1. molybdenum disilicide (I4/mmm, no. 139), Ir hopping between interstitial positions: DFT (r2SCAN) transition-state iridium magnetic moment 0 μ_B, relaxation volume at the saddle point 28.0 Å3, shortest Ir–Si separation in the transition-state geometry 2.16 Å, shortest Ir–Mo separation in the transition-state geometry 2.46 Å
2. gaseous NbPhF4, name: tetrafluoro(phenyl)niobium: ωB97M-V//ωB97X-D3(BJ) carbon 2p content of the orbital vacated by vertical electron removal 98 %, r.m.s. radius of the orbital that loses an electron on vertical ionisation 1.8 Å
3. H-covered Si(111), reaction Si3H8(g) + H* → Si2H5* + SiH4(g) (exchange with a surface group; the molecule's Si atom gives one of its own H atoms to the leaving group, and takes the surface's) at a surface Si atom, 1.15 nm² cell: transition-state theory on HSE06-D3(BJ)//r2SCAN+rVV10 with a ωB97M-V cluster correction (remark: not checked against measurements) common logarithm of the rate coefficient in s⁻¹ for reaction from the adsorbed state at T = 800 °C 4.4, common logarithm of the rate coefficient in s⁻¹ for reaction from the adsorbed state at T = 1000 °C 5.6
4. (101)-oriented α-cristobalite SiO2 with a single-silanol surface concentration of 4.9 × 10¹⁴ cm⁻², intact adsorbed tBuNH2, adsorbed at an areal density of 0.61/nm²: r2SCAN on r2SCAN+rVV10 geometries change in the vacuum energy level from the adsorbate-free to the adsorbate-covered surface -0.45 eV
5. amorphous Ta2O5 with 4.7 OH groups/nm², N atom (in C8H20N2OTa; bonded to C and Ta) of the adsorbed product of the step O-Ta(NtBu)(NEt2)2* + H2O → O-Ta(NtBu)(NEt2)(OH)* + HNEt2 (earlier: Ta(NtBu)(NEt2)3 binds at O-H and loses NEt2 as HNEt2), adsorbed at an areal density of 0.79/nm²: r2SCAN ΔSCF on r2SCAN+rVV10 geometries (remark: not checked against measurements; one small patch, and a learned potential made the glass; the surface is metastable, as it has a lower form; the product may have lower forms) core-level N 1s binding-energy shift (relative to N bonded to C and Ta in gaseous Ta(NtBu)(NEt2)3) 0.07 eV, initial-state part of the N 1s shift (relative to N bonded to C and Ta in gaseous Ta(NtBu)(NEt2)3) 0.73 eV, final-state (screening) part of the N 1s shift (relative to N bonded to C and Ta in gaseous Ta(NtBu)(NEt2)3) -0.66 eV
6. intermetallic RuTi (Pm-3m, no. 221), Zn diffusing by the vacancy mechanism, Ti-site species + V_Ti pair, chemical-potential range cut off by elemental precipitation or spontaneous vacancies, stability against other compounds not imposed: optB86b-vdW on r2SCAN geometries (remark: the same calculation in r2SCAN missed its lab check; may not be converged with the cell's size; an upper bound; diffusion in real samples may be far faster) activation energy for diffusion including vacancy formation in the ruthenium-rich limit 4.88 eV, activation energy for diffusion including vacancy formation in the titanium-rich limit 6.41 eV
7. aqueous-phase [TiO(C5H7O2)2(H2O)], distorted octahedral, singlet, ligand bound by 4 carbonyl O; ligand, in any protonation state: acetylacetonate: B3LYP-D4/C-PCM with no outer waters maximum harmonic frequency ω_max 3849 cm-1
8. Mo((CH3)3CN)2(N(CH3)2)2 adsorbed on Mo(321) precovered with 5.4 CH3 per nm², supercell area of 1.67 nm²: rev-vdW-DF2 (remark: the layer rearranges into a higher form than its reference, and a lower one may exist; an adsorbed state may be short-lived; the search may have missed a lower arrangement of the layer) minimum Mo-Mo bond length between adsorbate and surface 2.51 Å, shortest interfacial N–Mo bond, adsorbate N to surface Mo 2.06 Å, d_max(C-C) within the adsorbate 1.55 Å, longest Mo-N bond length in the adsorbate 2.18 Å, longest C-N bond length in the adsorbate 1.52 Å
9. monoclinic hafnium oxide (P21/c, no. 14), complex formed by a N interstitial and a substitutional Sn impurity at the Hf site, charge state +1: DFT (r2SCAN) (remark: such values missed their lab check, which had only other elements) defect-induced change in the 4f binding energy of one hafnium atom 2.5 Å from the center of the defect (initial-state model, relative to the perfect crystal) 0.17 eV, defect-induced change in the 4f binding energy of one hafnium atom 2.9 Å from the center of the defect (initial-state model, relative to the perfect crystal) 0.22 eV, defect-induced change in the 4f binding energy of one hafnium atom 4.5 Å from the center of the defect (initial-state model, relative to the perfect crystal) 0.38 eV
10. pristine (0001) face of the α polymorph of Al2O3, ordered monolayer of the phosphonic acid C6H2F5O3P (R-PO(OH)2 → RPO3H* + H*, R = pentafluorophenyl, H* on a surface anion), 3.41 molecules/nm², 2 per cell: BEEF-vdW on rev-vdW-DF2 geometries (remark: not checked against measurements; protons moved, so the layer isn't quite the equation's product; includes a rearrangement of the surface) grafting energy per molecule from the vapour onto the ungrafted surface (favourable when negative) -3.75 eV
11. α-quartz germanium dioxide, oxygen divacancy, charge state +2: DFT (r2SCAN) (remark: the vacancy's electrons may be shared out unevenly) average partial charge from Bader analysis of 2 oxygen atoms 4.3 Å away from the defect center -1.25 e, average partial charge from Bader analysis of 2 oxygen atoms 4.4 Å away from the defect center -1.26 e, net Bader charge of one germanium atom located 4.4 Å from the centre of the defect 2.48 e, average partial charge from Bader analysis of 2 oxygen atoms 6.2 Å away from the defect center -1.28 e, net Bader charge of one germanium atom located 7.2 Å from the centre of the defect 2.49 e, net Bader charge of one germanium atom located 7.3 Å from the centre of the defect 2.49 e
12. zinc-blende aluminum arsenide, complex formed by a substitutional Si impurity at the Al site and a substitutional C impurity at the As site, charge 0, C3v symmetry, local vibrational mode: the 5th highest of 5 found about its light atoms, in a phonon gap: DFT (r2SCAN) (remark: further local modes may be missing) fractional contribution of the defect's silicon atom to the kinetic energy of the mode 0.22, highest single-atom kinetic energy fraction of the mode among 3 Al neighbors at 2.09 Å from the defect C atom 0.11, mode kinetic energy fraction on Al at 2.09 Å from the defect C atom (2nd highest value among 3 such neighbors) 0.11, mode kinetic energy fraction on Al at 2.09 Å from the defect C atom (3rd highest value among 3 such neighbors) 0.10, fractional contribution of the defect's carbon atom to the kinetic energy of the mode 0.09, normalised kinetic energy distribution (KED) weight of the As atom contributing more to the mode out of 2 nearby 0.06
13. single gas-phase pair of neutral Lu and Hg atoms, lowest-lying state found, classical elastic scattering, repulsive part of the interaction, vs. relative kinetic energy: scalar-relativistic r2SCAN (remark: not checked against measurements) diffusion cross-section Q⁽¹⁾ at E = 100 eV 5.59 Å², diffusion cross-section Q⁽¹⁾ at E = 300 eV 3.66 Å², diffusion cross-section Q⁽¹⁾ at E = 1000 eV 2.19 Å², diffusion cross-section Q⁽¹⁾ at E = 3000 eV 1.29 Å²
14. clean GaN(10-10) surface, surface N atom (bonded to H and 3 Ga; level with the adsorbate-free surface's top heavy atom) beside reacted hexafluoroacetylacetone (enol) (split into C5HF6O2 (on Ga and N) and H (on N)), adsorbed at an areal density of 1.01/nm²: r2SCAN+rVV10 (remark: other products may be lower) r(N-H) 1.02 Å, smallest bond length d(N–Ga) 1.91 Å, d_max(N–Ga) 1.96 Å
15. single Co adatom on Ru(0001) with 0.25 ML Pd substituted into the top layer: transition-state theory on PBEsol with r2SCAN+rVV10's prefactor (remark: not checked against measurements; the added element's arrangement is assumed) adatom hop rate per path along the easy diffusion direction at 25 °C 0.0033 s⁻¹, adatom hop rate per path along the easy diffusion direction at 100 °C 3.3 s⁻¹, adatom hop rate per path along the easy diffusion direction at 250 °C 8800 s⁻¹, adatom hop rate per path along the easy diffusion direction at 400 °C 700000 s⁻¹
16. 3R-molybdenum disulfide, Li interstitial: DD-RSH-CAM (remark: a lower state may be missing; this method missed its lab check) highest stable charge state 1 e, lowest stable charge state 0.00 e
17. bare tetragonal SrTiO3(001), SrO-ended, ordered monolayer of the amine C12H27N (R-NH2 → RNH2*, R = dodecyl), 3.3 molecules per nm², 1 per cell: r2SCAN+rVV10 on rev-vdW-DF2 geometries (remark: not checked against measurements) grafting energy per molecule from the vapour onto the ungrafted surface (favourable when negative) -1.75 eV
18. oxygen vacancy near the HfO2/Si(001) interface, 1.1 Å into the amorphous HfO2 from interface 1, the upper (001) face of Si against HfO2, total charge 0, reaction: the O vacancy + H2 → 2 H on its cations: hybrid DFT (HSE06) (remark: one path at one site in one model; the bonds that change differ from those named; an end point may not be fully relaxed; the path dips below its end; the reactants have a lower arrangement; not checked against measurements) energy of the final state relative to the initial state -0.44 eV
19. oxygen vacancy near the GeO2/Ge(001) interface, 0.4 Å deep in the a-GeO2 layer measured from interface 1, bonded to 2 Ge: HISS (remark: one site in one model; not converged with the cell's size; the same calculation in HSE06 missed its lab check) effective correlation energy U for defect charge q = +1 -0.13 eV
20. substitutional fluorine impurity (F_O) in an amorphous oxide of In and Zn in the atomic ratio 1:2: DFT (r2SCAN) (remark: a learned potential made the glass; not checked against measurements) σ(ΔE_rxn) over sites for filling V_O from ½F2 (q = +2 → +1, EF = EC) 0.79 eV
21. W at the Σ9 (221)[1-10] symmetric tilt grain boundary in fcc Rh, substituting for Rh, 4.62 solute atoms per nm²: r2SCAN + Landauer transport (remark: this method missed its lab check on pure metals' clean boundaries; may not be converged) added area-specific resistance vs. the undoped boundary 0.218 fΩ m², RA 0.623 fΩ m², mean electron reflection probability 58.4 %, Landauer–Büttiker conductance per unit area 0.9381 ×10¹⁵ S/m²
22. SiF3(ads) → SiF2(ads) + F(ads) on the Pt(111) surface: r2SCAN+rVV10//rev-vdW-DF2 (remark: not checked against measurements) reaction energy with each species adsorbed separately 1.50 eV
23. amorphous gallium zinc oxide with an atomic Ga:Zn ratio of 1:1, Zn atom (bonded to 4 O; 2.38 Å from the defect) at interstitial H (charge -1; as a hydroxyl; nearest metals Zn at 2.2 Å, Zn at 2.3 Å, Zn at 2.4 Å, Zn at 2.5 Å and Zn at 2.8 Å): DFT (r2SCAN) (remark: such values missed their lab check; a learned potential made the glass; metals trap two of the electrons; includes a lasting rearrangement of the glass) ⁶⁷Zn quadrupole coupling C_Q (eQV_zz/h) -10.4 MHz, EFG tensor asymmetry 0.86
24. amorphous Ga-Zn oxide (Ga:Zn = 2:1), O atom (bonded to 2 Ga and 1 Zn; 2.64 Å from the defect) at interstitial H (charge -1; as a hydroxyl; nearest metals Ga at 2.4 Å, Ga at 2.4 Å, Ga at 2.6 Å, Ga at 2.9 Å and Ga at 3.0 Å): DFT (r2SCAN) (remark: not checked against measurements; a learned potential made the glass; metals trap two of the electrons; includes a lasting rearrangement of the glass; without the cell's charged background, about 0.2 eV higher per unit of positive charge; with the core hole its sign may differ) O 1s binding energy shift in the initial-state approximation, relative to the O mean in the pristine film -0.06 eV, change in the atom's initial-state O 1s binding energy on introducing the defect -0.05 eV
25. interfacial Ge dangling bond (Si₂Ge back-bonds) at SiO2 on unstrained Si0.25Ge0.75(001), 0.9 Å into the Si0.25Ge0.75 from interface 1, total charge 0, reaction: Ge-H + H2O → Ge-OH + H2: r2SCAN + harmonic transition-state theory (remark: one path at one site in one model; an end point may not be fully relaxed; the reactants have a lower arrangement; only H's modes are counted, with one too many at the saddle; no tunnelling; not checked against measurements) kf,H/kf,D at 125 °C 1.7, kf,H/kf,D at 400 °C 1.3
26. cleavage of the Si–N bond of the silicon nitride cluster model SiF3-N(SiH3)2 by H3PO4 in aqueous solution, 1 extra explicit H2O, 1 M etchant, associative mechanism: ωB97M-V/C-PCM//B3LYP-D4 (remark: this method missed its lab check; ωB97M-V's Si-N barriers are far below those from measured etch rates) effective activation Gibbs energy at 25 °C (maximum rise above the lowest preceding minimum, reactants included) 47.1 kJ mol⁻¹, log10 k (Eyring, per bond, k in s⁻¹, 25 °C, 1 M etchant) 4.5
27. single gold adatom on aluminum (111) subjected to 1.5% in-plane biaxial compression: transition-state theory on r2SCAN+rVV10 (remark: not checked against measurements; only a scale, as the barrier is under 3 kT) adatom hop rate per path along the easy diffusion direction at 250 °C 8e+10 s⁻¹, adatom hop rate per path along the easy diffusion direction at 400 °C 1.5e+11 s⁻¹
28. interstitial H near the interface of SiO2 on 4H-SiC(1-100), 1.8 Å into the 4H-SiC from interface 2, bonded to 1 Si at charge +1, bonded to 1 Si at charge -1, Fermi level at the VBM of 4H-SiC, against H2 molecules: DFT (r2SCAN) (remark: one site in one model; the defect moves or rebonds away from this site; not checked against measurements) formation energy (q = +1) 0.74 eV
29. molybdenum mononitride (Pnma, no. 62), In diffusing by the vacancy mechanism, on the Mo site, paired with a V_Mo, axes b < c < a: RPBE on r2SCAN geometries (remark: not checked against measurements; the perfect host can distort, which makes this less sure; a structure wasn't relaxed in its final electronic state) vacancy–solute binding energy, positive for attraction 0.91 eV
30. amorphous oxide with a metal composition of In:Ga:Zn = 2:1:2, In atom (neighbours O at 2.09, 2.10, 2.14, 2.16 and 2.18 Å; nearest metal Zn at 2.96 Å; 2.33 Å from the defect) at an O vacancy (charge +2; the missing O was bonded to 3 In; nearest metals In at 2.3 Å, In at 2.4 Å, In at 2.5 Å, Zn at 3.2 Å and In at 3.4 Å): DFT (r2SCAN) (remark: not checked against measurements; a learned potential made the glass; includes a lasting rearrangement of the glass; without the cell's charged background, about 0.2 eV higher per unit of positive charge; with the core hole its sign may differ) In 1s binding energy shift in the initial-state approximation, relative to the In mean in the pristine film 0.37 eV, change in the atom's initial-state In 1s binding energy on introducing the defect 0.68 eV
31. β-Ga2O3 (C2/m) with Se on 4.17% of the Ga sites (1.6×10²¹ cm⁻³), periodic array of neutral dopants, site beside 4 O, at the undoped r2SCAN lattice, site symmetry m, no spin-orbit coupling: HSE06 on r2SCAN geometries (remark: not checked against measurements; another form is close in energy, and other methods may prefer it) Se contribution to the conduction band minimum 1.6 %, Ec(minority spin) − Ec(majority spin) 0.017 eV
32. gaseous InMe(iBu), name: isobutyl(methyl)indium: G0W0@ωB97X-D3(BJ)//ωB97X-D3(BJ) (remark: not checked against measurements) EB of occupied level 1 (numbered from the HOMO, degenerate levels grouped) 6.7 eV, EB of occupied level 2 (numbered from the HOMO, degenerate levels grouped) 8.6 eV, EB of occupied level 3 (numbered from the HOMO, degenerate levels grouped) 9.2 eV, EB of occupied level 4 (numbered from the HOMO, degenerate levels grouped) 11.7 eV, EB of occupied level 5 (numbered from the HOMO, degenerate levels grouped) 11.8 eV, EB of occupied level 6 (numbered from the HOMO, degenerate levels grouped) 12.2 eV